Computed values

DD-PBE0 on HSE06 geometries gives a Ta-for-Zr substitution next to an interstitial H atom in monoclinic zirconia (P21/c) (charge -1, spin 1/2, about C1 symmetry, nucleus: Zr with 7 O at 2.07 to 2.26 Å, 3.53 Å from the atom with the most spin) (remark: not checked against measurements) an e²qQ/h (⁹¹Zr) of -18.9 MHz. r2SCAN ΔSCF on r2SCAN+rVV10 geometries predicts that a Si atom (bonded to 4 Cl, and to N of the surface) of intact adsorbed SiCl4 on Si(100)-(2×1) slab with one NH2 at the same end of every dimer in a row and one H at the opposite end (at a coverage of 0.85/nm²) (remark: not checked against measurements) has an initial-state contribution to the silicon 2p3/2 chemical shift from silicon with 4 bonded chlorine neighbours in SiCl4 vapour of -0.92 eV. LC-ωPBE predicts that DB_As (back bonds to two Ga and one In) near the interface of Al2O3 with (110)-oriented In0.5Ga0.5As (1.0 Å into the In0.5Ga0.5As from interface 1, the upper (110) face of In0.5Ga0.5As against Al2O3, total charge 0, reaction: As• + H2O → As-OH + H) (remark: one path at one site in one model; the released atom ends up bonded, not free; an end point may not be fully relaxed; more than one step, with one saddle converged; the path dips below its start; not checked against measurements) has an E_a (forward) of 1.84 eV. G0W0@ωB97X-D3(BJ)//ωB97X-D3(BJ) predicts that gaseous iPr-fmd (name: the neutral radical of the N,N'-diisopropylformamidinato ligand) (remark: not checked against measurements) has an ionisation energy of occupied level 25, counted from the highest, degenerate levels grouped of 27.3 eV and an ionisation energy of occupied level 26, counted from the highest, degenerate levels grouped of 29.2 eV. HSE06 hybrid DFT predicts that a single Ti adatom on a free-standing 2H WSe2 monolayer with 2% in-plane biaxial compression (remark: the same atoms are lower as another defect; such sites, shapes and spins missed their lab check) has a Ti height above the top atomic layer in charge state +1 of 1.81 Å, a Ti Bader charge, charge state +1 of 0.98 e, a net magnetic moment from spin at q = 0 of 4 Bohr magnetons, a d(Ti–Se) to the nearest neighbour at q = 0 of 2.67 Å, a Ti height above the top atomic layer in charge state 0 of 1.91 Å and a Ti Bader charge, charge state 0 of 0.69 e. r2SCAN with semicore states predicts that an O atom (bonded to 2 In and 1 Zn at 1.88 to 2.09 Å) in amorphous In-Zn oxide (In:Zn = 2:1) (defect-free, quenched sample 8) (remark: such values missed their lab check; a learned potential made the glass) has a ¹⁷O NMR quadrupolar coupling parameter C_Q of 4.10 MHz. RPBE//r2SCAN+rVV10 predicts that the reaction Ni* + F* + Si(CH3)3(OCH3)(g) → Ni(OCH3)* + SiF(CH3)3(g) at a top Ni atom (originally bonded to 5 F) on NiF2 (110) surface (cell area 1.20 nm²) (remark: not checked against measurements) has a ligand uptake energy (negative = exothermic) of -0.41 eV. r2SCAN meta-GGA gives Au on Ti's site in tetragonal BaTiO3 (P4mm) (remark: the perfect host is probably unstable at 0 K) an Au–O nearest-neighbour bond length for charge +1 of 2.01 Å, an off-centre displacement of the Au atom at charge +1 of 0.15 Å, an Au–O nearest-neighbour bond length for charge -1 of 2.02 Å, an off-centre displacement of the Au atom at charge -1 of 0.11 Å, an Au–O nearest-neighbour bond length for charge -2 of 2.13 Å and an off-centre displacement of the Au atom at charge -2 of 0.10 Å. DFT (PBEsol) predicts that the band of the free N-H stretch of hydrogen-bonded NH2 bonded to Hf and Si (one mode per cell) at the reacting site after the step N-HfCl2(NH2)* + NH3 → N-HfCl(NH2)2* + HCl (earlier: HfCl4 binds at N-H and loses Cl as HCl, then NH3 replaces the grafted group's Cl with NH2, releasing HCl) on β-Si3N4(0001) with 6.0 NH2 and 6.0 NH per nm² (1.5 nm² cell) (remark: not checked against measurements; the product may have lower forms) has an infrared intensity I_⊥ (per cell, field perpendicular to the surface plane) of 8.9 km/mol. r2SCAN ΔSCF predicts that a Ga-for-Al substitution next to a Ti-for-Al substitution in wurtzite aluminum nitride (charge +1, atom: N with 2 Al at 1.91 Å, 1 Ti at 1.92 Å and 1 Ga at 1.99 Å, 1.9 Å from the defect) (remark: such values missed their lab check) has a N 1s core-level shift (CLS) referenced to the ideal bulk crystal of 0.84 eV, a N 1s BE shift due to initial-state effects, relative to the perfect lattice of 1.27 eV and a final-state relaxation contribution to the N 1s BE shift from the perfect-lattice value of -0.43 eV. optB86b-vdW on r2SCAN geometries predicts that Fe migration by the interstitial mechanism in Ti5Si3 (P63/mcm) has a transition-state iron magnetic moment of 0 Bohr magnetons. PBEsol ΔSCF on HSE06 geometries predicts that a Si atom (bonded to 1 H at 1.46 Å, 2 O at 1.63 to 1.64 Å and 1 C at 1.88 Å; 1.7 Å from the defect's centre; 0.7 Å into the amorphous SiO2 from the interface) at an O vacancy (charge +2; 1.7 Å into the amorphous SiO2 from the interface) in a stack of SiO2 on a 4H-SiC(11-20) substrate (remark: atoms' shifts narrowly missed their lab check; one small model of the interface; a bond of the stack has broken; a final state kept from drawing electrons into an empty level; the frozen core made Si's shifts 12% too large in test molecules; includes this model's interface dipole) has a Si 2p XPS chemical shift from the mean binding energy in the defect-free 4H-SiC interior of 2.03 eV, an initial-state Si 2p CLS vs. the mean line of the defect-free 4H-SiC interior of 1.33 eV and a final-state term of ΔBE(Si 2p) vs. avg. BE inside defect-free 4H-SiC of 0.70 eV. RPBE gives an isolated Hf atom adsorbed on the bare Ta termination of θ-TaN(0001) (remark: the same calculation in r2SCAN+rVV10 missed its lab check on metal adatoms) an adatom binding energy relative to the free atom (negative = bound) of -5.500 eV. LAK on r2SCAN geometries gives a Ga atom (bonded to 4 O; 3.81 Å from the defect) at an O vacancy with two H 2.7 and 4.2 Å away (charge +2; as one H on metal and a hydroxyl; the missing O was bonded to 3 Ga; the metals nearest to the vacant site are Ga at 2.0 Å, Ga at 2.1 Å, Ga at 2.4 Å, Ga at 2.8 Å and Ga at 3.4 Å) in amorphous Ga-Zn oxide (Ga:Zn = 5:1) (remark: such values missed their lab check; a learned potential made the glass) a nuclear quadrupole coupling constant C_Q of ⁷¹Ga of 6.2 MHz. transition-state theory with Eckart tunneling on PW6B95-D3(BJ)//ωB97X-D3(BJ) gives the gas-phase conversion of B(CH3)2(OCH3) to B(CH3)(OCH3)2 via protonolysis by CH3OH with release of CH4 (remark: the same calculation in ωB97M-V missed its lab check on rates) a log₁₀ of the rate coefficient in cm³ molecule⁻¹ s⁻¹ at 100 °C in the high-pressure limit of -31.3, a log₁₀ of the rate coefficient in cm³ molecule⁻¹ s⁻¹ at 200 °C in the high-pressure limit of -28.0, a log₁₀ of the rate coefficient in cm³ molecule⁻¹ s⁻¹ at 300 °C in the high-pressure limit of -25.7 and a log₁₀ of the rate coefficient in cm³ molecule⁻¹ s⁻¹ at 400 °C in the high-pressure limit of -24.0. DD-PBE0 on HSE06 geometries gives a Li-for-Mg substitution next to a Na-for-Mg substitution in B1 magnesium oxide (charge -1, spin 1/2, about Cs symmetry, nucleus: Mg with 6 O at 2.03 to 2.14 Å, 2.03 Å from the atom with the most spin) (remark: HSE06, which gave the structure, may spread the hole too far; the isotropic part lacks core polarization) a ²⁵Mg isotropic hyperfine coupling constant of 3.98 MHz and a b(²⁵Mg) = (A∥ − a)/2 of -0.54 MHz. HSE06-D3(BJ)//r2SCAN+rVV10 with a ωB97M-V cluster correction gives the reaction Cl* + H* → HCl(g) (recombinative desorption) at two top atoms that face each other across a trough (Ge-Cl and Sn-H) on H/Ge(110) surface, H-covered everywhere but the reaction site (surface supercell of 1.36 nm²) (remark: not checked against measurements) a reaction energy ΔE_r to the isolated products of 2.53 eV. r2SCAN meta-GGA gives the recoil ejection of SiHO from the surface of Si0.5Ge0.5(100)-(2×1), with one H on each dimer atom, then modified (added O: 3.3 per nm²) (kick along the outward normal to the group SiHO as a whole with ligands that it shared with its neighbours, which has 1 Si-Ge, 1 Si-O and 1 O-Si bonds to the surface and whose Si lies 1.36 Å below the highest atom, 1.22 nm² cell at 0 K) a Si–Ge internuclear separation for the bond holding it to the surface before the recoil is applied of 2.44 Å, a Si–O internuclear separation for the bond holding it to the surface before the recoil is applied of 1.62 Å, an O–Si internuclear separation for the bond holding it to the surface before the recoil is applied of 1.64 Å, a r(Si–H) within the group, before the kick of 1.48 Å, a r(Si–O) within the group, before the kick of 1.64 Å and a Q_Bader(group) before recoil of 0.14 e. r2SCAN meta-GGA predicts that Ta impurity at the fcc Rh Σ9 (221)[1-10] symmetric tilt GB (taking the place of rhodium atoms, 4.62 solute atoms per square nanometre) has a d_min(Ta-Rh) of 2.67 Å, a nearest-neighbour Ta–Ta spacing (minimum) of 2.69 Å, a QTAIM (Bader) atomic charge of the Ta solute of 1.38 e and a Δδ_n (normal expansion, relative to clean GB) of 0.09 Å. HSE06 hybrid DFT gives a Ga-for-Al substitution next to an interstitial H atom in θ-alumina (C2/m) (charge 0, spin 1/2, on the Al site with 4 O at a mean 1.77 Å, about C1 symmetry, nucleus: O with 1 Ga at 1.89 Å and 3 Al at 1.93 to 1.98 Å, 2.28 Å from the atom with the most spin) (remark: this charge is never the stable one) a l = 1 component of the spin population in the atom's PAW sphere of 0.030 electrons. HSE06 hybrid DFT predicts that a Pd-for-Zn substitution in wurtzite zinc oxide (P63mc) (charge -1, spin 1/2, about Cs symmetry, nucleus: O with 4 Zn at 1.98 to 1.99 Å, 3.09 Å from the atom with the most spin) has a l = 1 component of the spin population in the atom's PAW sphere of 0.015 electrons. r2SCAN+rVV10 gives the etch step (*Ge)3GeBr + H(g) → (*Ge)2GeHBr + *Ge• (H• breaking the Ge-Ge back bond) on Ge(111) with a monolayer of Br (one on each outermost Ge atom) (in-plane cell area of 1.25 nm²) (remark: its k-points omit Γ, so the gap may be too wide) a vacuum-referenced highest occupied eigenvalue of the slab prior to the step of -5.82 eV and a slab conduction band minimum (CBM) including surface states, relative to vacuum, before reaction of -4.51 eV. DFT (PBEsol) predicts that Ge diffusion along the (10-12)[1-210] symmetric tilt grain boundary in hcp Ru (remark: the same calculation in r2SCAN missed its lab check) has a [1-210] diffusion activation energy, migration plus any defect formation of 3.61 eV and a [10-1-1] diffusion activation energy, migration plus any defect formation of 4.12 eV. harmonic transition-state theory on optB88-vdW//rev-vdW-DF2 gives the reaction MoH2Cp2* → MoHCp2* + H* on Mo(110) precovered with 1.7 (Cp) per nm² (1.75 nm² cell) (remark: the same calculation in rev-vdW-DF2 missed its lab check on clean surfaces' barriers; an adsorbate's ring lies on the surface, and has nearly left its metal; may be too fast, as any rise to the separated fragments isn't counted) a log10(k_f/s⁻¹) at 200 °C of 11.1, a log10(k_f/s⁻¹) at 300 °C of 11.4 and a log10(k_f/s⁻¹) at 400 °C of 11.7.